DFT results

Formula  Space group  System  Method  Result
Mn13Ge2I24  P-3  -  r2SCAN+U+rVV10  modulus of rigidity (G) 10 GPa; elastic modulus (E) 26 GPa
TlSn2Sb  I-42d  -  r²SCAN  mass density 6.34 g/cm^3; energy relative to competing phases 132 meV per atom; crystal binding energy relative to isolated atoms 2.68 eV atom⁻¹; D(EF) 0.09 per eV per atom
Nb3O4(PO4)2F  P2_1/c  -  r2SCAN+rVV10  magnetic moment per atom 0.00 μ_B/atom
PdTeS  P3m1  (01-11) surface plane  r2SCAN+rVV10  E_surf 0.57 J m⁻²